Simulation summary

Compound  Space group  System  Functional  Remark  Result  experiment
orthorhombic IrSiP  Pmn2₁  -  r2SCAN meta-GGA  -  modulus of rigidity 139 GPa; E-modulus 339 GPa  -
orthorhombic Ca₃AsN  -  neutral nitrogen vacancy  r2SCAN meta-GGA  -  vacancy-induced Δμ_tot 0.00 Bohr magnetons  -
Bi2CdO6  P-31m  -  r2SCAN meta-GGA  -  modulus of rigidity 40 GPa; E-modulus 106 GPa  -
cubic ordered Ba₀.₂₅Sr₀.₇₅O  Pm3̄m  -  derived from HSE06, and from the study of doping limits (r²SCAN, against HSE06's band edges)  -  width of the Fermi-level window between the doping limits 3.89 eV  -
rhombohedral BaHf₆N₉  R3̄  temperature: 1200  PET-MAD  -  thermal expansion anisotropy (α_max − α_min along the cell axes) from 300 K to 1200 K in MD with a universal potential 3.2 ppm/K  -
monoclinic LiNbO₂  Cm  -  HSE06 hybrid DFT  -  theoretical direct band gap 1.94 eV; theoretical band gap with SOC 1.45 eV  -
wurtzite GaAs(101̄0) slab  -  -  r²SCAN+rVV10  -  ionisation energy 5.09 eV  GaAs (F-43m): ionisation energy 5.5 eV (sum of gap and electron affinity)
In5Os(BO3)6  P-1  (-211) surface, on: cation  r2SCAN meta-GGA  -  adsorption energy of CO at a cation site -3.24 eV; adsorption energy of H₂O at a cation site -1.54 eV; cation-site adsorption energy of CO relative to that of H₂O -1.70 eV  -
monoclinic ordered IrAs₀.₅P₁.₅  P2₁  -  r²SCAN+rVV10  -  atomic volume 15.7 Å³/atom  -
trigonal CuScS₂  P3m1  -  r²SCAN+rVV10  -  bulk modulus 94 GPa  -
hexagonal AuAlS₂  P6₃/mmc  -  r2SCAN meta-GGA  -  enthalpy of formation -0.86 eV per atom  -
Cs5As3O10  P41212  neutral O vacancy, O-rich  r²SCAN+rVV10  -  E_f 2.05 eV  -
triclinic GdZr₆TaO₁₆  P1  -  r2SCAN meta-GGA  the magnetic order is undecided  maximum magnetic moment on an individual atom 6.81 Bohr magnetons; magnetization 0.29 T; E(lowest non-FM order) − E(FM) 0.0 meV per magnetic atom  -
Si3N4  R-3  -  r2SCAN meta-GGA  -  enthalpy of formation -1.14 eV per atom  Si3N4 (β, P63): formation enthalpy -827.8 kJ/mol
CdSe  P3121  -  HSE06 hybrid DFT  -  theoretical direct band gap 1.40 eV; theoretical band gap with SOC 1.21 eV  CdSe (hexagonal, P63mc): band gap 1.74 eV; CdSe (α, P63mc): band gap 1.74 eV (298 K)
orthorhombic V₃Be₂Si(111) slab  Cmcm  -  r2SCAN meta-GGA  -  surface energy 2.96 J m-2  -